Computed values

## Na₂CoHfF₈ in #65
r2SCAN+U results
site-projected magnetic moment of Co: 2.56 Bohr magnetons

## V5Fe in Cmmm
r2SCAN meta-GGA results
site-projected magnetic moment of Fe: -1.19 Bohr magnetons